Simulation summary

compound  case  theory  remark  singlet–quintet electronic energy gap, E(singlet) − E(quintet) [eV]
gaseous FeCp(CO)⁺  quintet, cation of: carbonyl(cyclopentadienyl)iron  PBE0-D3(BJ)//ωB97X-D3(BJ)  the singlet is spin-contaminated, so the true gap may differ much; a ground state's spin is unsure  0.65